At the PBEsol level, MgGeSnS₃ (P3m1, #156) shows a softest optical mode frequency at q = 0 (negative if unstable) of 53.51 1/cm. According to PBEsol, HgZn4SSe4 (R3m) (remark: without LO-TO splitting) has a maximum zone-center phonon frequency (no LO-TO splitting) of 313 1/cm. According to LDA, LaHTeSe (Pm, #6) has an effective mass of electrons of 1.03 m_0. At the r2SCAN level, Ta5Hg (P4/mmm) shows a volume of 19 A^3/atom. At the r2SCAN level, ordered Cd₀.₆Hg₀.₄Te (Imm2, #44) shows a ΔHf of -0.4 eV/atom. According to PBEsol, In₂AuAlSb₂P₂ (P1, #1) has a volume of 26 A^3/atom. At the HSE06 level, iron(III) tantalate (FeTaO₄) (F222, #22) shows a volume of 12 A^3/atom. According to PBEsol, BaZnOTe (Cmcm, #63) has a bulk modulus B0 of 48 GPa. At the PBEsol level, MgY₂ScC (P4/mmm, #123) shows a volume of 22 A^3/atom. At the HSEsol level, HfZr₂Se₃Te₃ (P3m1, #156) (at 1.5 GPa) shows a calculated bandgap of 0.0 eV. At the optB88-vdW level, MgTi₂Cr (P4/mmm, #123) shows a volume of 17 A^3/atom. At the r2SCAN level, KFePb2O6 (R3) (remark: not the ground state) shows a ΔHf of -1.2 eV/atom. According to HSE06, stannic oxide (SnO₂) (Fddd, #70) has a calculated bandgap of 3.3 eV. In the lab, SnO2 (phase not stated) shows a band gap of 3.5 eV (approximate value, undoped n-type). According to PBEsol, NaAlS₂ (C2, #5) has a volume of 32 A^3/atom. According to PBEsol, LaBiAl₂O₆ (R3, #146) ((0001) biaxial strain, ε∥ = +3%, ε⊥ = 0) has a strain-induced change in total energy of 26.15 meV atom⁻¹ and an average in-plane stress (σxx + σyy)/2 (tensile > 0) of 12.06 GPa. According to MACE-MPA-0 (machine-learned potential), Ta₄AlGa₃B₄ (Cm, #8) has a ΔHf of -0.5 eV/atom.